Formula, Space group, Case, Functional, Remark, Result
Ta2PdSe6, -, nanosheet, PBEsol, -, lattice constant a 3.348 Å; b 18.75 Å; out-of-plane distance between the outermost atoms 3.908 Å
In2GaSbAs2, "P3m1, #156", -, PBE, -, calculated gap between the highest occupied and lowest unoccupied levels 0.000 eV
InGa2P2Sb, "P3m1, #156", "neutral vacant phosphorus site (VP) (next to 4 Ga), 24-atom supercell, referenced to the pure elements", PBEsol, -, energy of formation 2.14 eV
α-tin monoxide, -, "substitutional antimony impurity at the tin site (SbSn), 1/16 substitution", r²SCAN+D3(BJ), -, electronic density of states near the Fermi level (within about 0.4 eV) 0.073 states/eV per atom
ZrTiSe3S, "Amm2, #38", -, MACE-MPA-0 (machine-learned potential), -, B0 60 GPa
In2ScGaO6, "R3, #146", "substitutional mercury impurity at the indium site (HgIn) (site 2 of 2), 1/8 substitution", LDA, doubtful: it includes the strain energy of another functional's geometry, energy of substitution 4.31 eV
MoWSe4, "P-6m2, #187", "neutral vacant tungsten site (VW), supercell of 24 atoms", LDA, "doubtful: the moment doesn't fit the electron count, so bands are partly filled on this k-mesh", total spin moment ms of the cell 0.633 Bohr magnetons; maximum site-projected spin moment 0.054 Bohr magnetons
3C-silicon carbide, -, "substitutional nitrogen impurity at the carbon site (NC), 1/16 substitution", PBEsol, -, "lattice constant a 4.347 Å; doped-site bond distance d_avg, averaged over the 4 nearest neighbours 1.906 Å; volumetric strain based on volume per atom -0.856 %"